HSE06 ΔSCF on r2SCAN+rVV10 geometries gives a surface O atom (bonded to 2 H and Al; donating an H bond to Cl, donating an H bond to O; level with the adsorbate-free surface's top heavy atom) beside intact adsorbed ZrCl4 on AlN(0001) with OH (θ = 3/4) and H$_2$O (θ = 1/4) coadsorbed on separate top-layer Al atoms (at a coverage of 1.00/nm²) (remark: its lab check passed, but had no case like this; the slab has an unscreened polarization field; the surface is metastable, as it has a lower form; partly dissociated, with a bond stretched by over 18%; the slab's own field lowers the top's lines by roughly 0.55 eV against the substrate's; a bond of the surface opens) a core-level O 1s binding energy (from the vacuum level of the adsorbate-free surface, calibrated to one measured line) of 538.08 eV.
rev-vdW-DF2 predicts that an ordered monolayer of the sulfonic acid C6H6O3S (R-SO3H → RSO3* + ½ H2, R = phenyl) on Al(111) (clean surface) (molecules packed at 4.84 per nm², 2 to a cell) has a mean number of bonds to the surface of 2 per molecule and a mean bond length from the molecule's O to the surface's Al of 1.98 Å.
LAK on r2SCAN geometries gives an In atom (with a share of the trapped electrons; neighbours O at 2.12, 2.14, 2.16, 2.18 and 2.20 Å; nearest metal Ga at 3.04 Å; 2.37 Å from the defect) at an O vacancy (charge 0; the missing O was bonded to 3 In and 1 Ga; nearest metals In at 1.7 Å, In at 2.0 Å, In at 2.4 Å, Ga at 2.4 Å and Ga at 3.4 Å) in amorphous In-Ga-O with In:Ga = 1:1 (remark: such values missed their lab check, which had only other elements; a learned potential made the glass) a quadrupole coupling C_Q of ¹¹⁵In of 261 MHz and a field-gradient asymmetry η of 0.21.
r2SCAN+rVV10//rev-vdW-DF2 predicts that SiF$_2$I on a tetragonal MoSi$_2$(110) surface terminated by both Mo and Si atoms (remark: the same calculation in rev-vdW-DF2 missed its lab check) has a formation energy (against HF(g), SiH4(g), HI(g) and H2(g)) of -5.28 eV.